Simulation summary

vdW-DF-cx gives Zn4SSe2Te (Pmm2, orthorhombic) a calculated band gap of 1.2 eV.
PET-OMat-S (machine-learned potential) predicts that Al2CuNi (P4/mmm, tetragonal) (+2% [001] uniaxial strain) (remark: without LO-TO splitting) has a highest zone-center phonon frequency of 333 cm-1.
PBEsol gives Nb3AsP2 (Cm, monoclinic) (Cm chemical order, 50% hetero-pairs) a volume of 16 Å³/atom.
PBE gives In2GaAl5N8 (P3m1) a hole mass (harmonic mean over directions) of 0.782 m_e.
EAM (force field) gives Cu2Au (P-3m1, trigonal) (-3% [0001] uniaxial strain, lateral dimensions fixed) a lowest optical phonon at the zone centre (negative if imaginary) of 89.94 cm⁻¹.
LDA predicts that Ge2ScGaTe5 (P3m1) has a formation energy of -0.4 eV/atom.
PBE gives Mo2BaAs2 (I4/mmm, tetragonal) a volume of 22 Å³/atom.
r2SCAN predicts that a 2D slab of MoS2 has an ionization energy of 6.1 eV.
PET-OMAD-S (machine-learned potential) gives AlInZn3O6 (R3m, rhombohedral) (under biaxial strain of -1% in the (0001) plane) an energy relative to the unstrained cell of 1.927 meV/atom and a mean in-plane stress, positive in tension of -2.730 GPa.
EAM (force field) gives Fe2Pd (C2/c, monoclinic) a volume of 13 Å³/atom.
PBE gives CaSrZr2O6 (Amm2) a lattice constant a of 8.277 Å, a lattice constant b of 5.843 Å, a lattice constant c of 6.022 Å, a density of 4.632 g/cm³, a mean distance to the nearest neighbour of 2.121 Å and a shortest distance from Zr to another atom of 2.027 Å.
SCAN gives PbGe (P-3m1, trigonal) a density of states within about 0.2 eV of the Fermi level of 0.151 states/eV per atom.